Calculated properties

Crystal	Symmetry	Case	Method	CBM depth below vacuum [eV]
lithium oxide	P4$_{2}$/mnm	(001) facet, thickness t = 9.2 Å	r²SCAN	1.44